Comparing methods with experiment: density

fangite (Tl3AsS4). Calculations give 6.23 g/cm³ with r2SCAN+rVV10. In the lab it is 6.2 g/cm³ and 6.18 g/cm³ (fangite).

Cu2SiSe3 (Cc). Calculations give 5.336 g/cm³ with GGA-PBEsol, 5.35 g/cm³ with HSEsol, 5.09 g/cm³ with GGA-PBE, 5.25 g/cm³ with r²SCAN and 5.16 g/cm³ with HSE. Experiment gives 5.15 g/cm³ (β, monoclinic).

BaSi (Cmcm). Calculations give 4.42 g/cm³ with r2SCAN+rVV10, 4.558 g/cm³ with GGA-PBEsol, 4.49 g/cm³ with optB86b-vdW, 4.34 g/cm³ with r²SCAN and 4.334 g/cm³ with GGA-PBE. In the lab it is 4.433 g/cm³ (X-ray).

Cu9Al4 (P-43m). Calculations give 7.04 g/cm³ with r²SCAN. Experiment gives 6.85 g/cm³ (γ) and 6.65 g/cm³ (γ).

Sr2GaSbO6 (I4/m). Calculations give 6.282 g/cm³ with GGA-PBEsol, 6.3 g/cm³ with r2SCAN+U, 6.049 g/cm³ with GGA-PBE, 6.32 g/cm³ with HSE and 6.18 g/cm³ with rev-vdW-DF2. Measurements give 6.22 g/cm³ (tetragonal).

Ni8Zn36Ga5 (P-43m). Calculations give 7.93 g/cm³ with r²SCAN. In the lab it is 7.6 g/cm³ (cubic, X-ray diffraction).

zircon-type ScPO4 (I41/amd). Calculations give 3.72 g/cm³ with r2SCAN+rVV10, 3.584 g/cm³ with GGA-PBE, 3.69 g/cm³ with HSE, 3.69 g/cm³ with r²SCAN and 3.704 g/cm³ with GGA-PBEsol. Experiment gives 3.7 g/cm³ (tetragonal) and 3.71 g/cm³ (pretulite, calculated from X-ray cell).

V4O9 (Pnma). Calculations give 3.82 g/cm³ with r2SCAN+U and 3.85 g/cm³ with r²SCAN. In the lab it is 3.77 g/cm³ (orthorhombic, X-ray density).

Mg2GeO4 (Pnma). Calculations give 4.08 g/cm³ with r2SCAN+rVV10, 4.03 g/cm³ with HSE, 4.04 g/cm³ with r²SCAN and 4.04 g/cm³ with r2SCAN+U. Measurements give 4.018 g/cm³ (olivine, 298 K), 4.02 g/cm³ (orthorhombic), 4.029 g/cm³ (olivine, single crystal, 298 K) and 4.04 g/cm³ (olivine).

SrSO4 (Pnma). Calculations give 3.62 g/cm³ with r²SCAN. Measurements give 3.9 g/cm³ (celestite, specific gravity of mineral), 3.96 g/cm³ (α, rhombic, 293 K), 4 g/cm³ (celestite, specific gravity) and 3.972 g/cm³ (celestite, 299 K, X-ray).

Zn2SiO4 (R-3). Calculations give 4.25 g/cm³ with GGA-PBEsol, 4.22 g/cm³ with HSE, 4.29 g/cm³ with r2SCAN+rVV10, 4.26 g/cm³ with r²SCAN and 4.28 g/cm³ with r2SCANh. Measurements give 3.9 g/cm³ (willemite), 4 g/cm³ (willemite, specific gravity of mineral) and 4.04 g/cm³ (willemite, specific gravity of natural mineral).

TbH2 (Fm-3m). Calculations give 7.49 g/cm³ with r²SCAN and 7.41 g/cm³ with GGA-PBE. Experiment gives 7.4 g/cm³ (fluorite).

normal spinel Mg2SnO4. Calculations give 4.88 g/cm³ with r²SCAN, 4.89 g/cm³ with HSE, 4.864 g/cm³ with GGA-PBEsol, 4.712 g/cm³ with GGA-PBE and 4.99 g/cm³ with HSEsol. Measurements give 4.74 g/cm³ and 4.864 g/cm³ (spinel, X-ray density).

CuSeO4·5H2O (P-1). Calculations give 2.7 g/cm³ with r2SCAN+rVV10 and 2.69 g/cm³ with r2SCAN+U+rVV10. Experiment gives 2.559 g/cm³ (triclinic) and 2.56 g/cm³.

RbCoO2 (Pbca). Calculations give 4.47 g/cm³ with r2SCAN+U. Measurements give 4.46 g/cm³ (orthorhombic, powder, directly measured, not X-ray density).

Dy2MgS4 (Cmc21). Calculations give 5.4 g/cm³ with GGA-PBEsol and 5.25 g/cm³ with r²SCAN. Measurements give 5.26 g/cm³ (MnY2S4 type, X-ray).